Calculated properties

| Crystal | System | Method | Effective coordination number of O | Mean bond length of O [Å] |
|---|---|---|---|---|
| B3-type ZnO with cation-site occupancies of 25% Na and 25% Al | σ = 0, single SQS configuration, Zn24Na12Al12O48 | r²SCAN+rVV10 | 3.1 | 1.896 |